Calculated properties

We ran HSE06 on Y4P2SeS2 in P-42m (remark: doubtful: it includes the strain energy of another functional's geometry) and found that its ΔH_mix relative to Y4P2Se3 (P-43m) and Y4P2S3 (P-43m) is 0.644 meV atom⁻¹.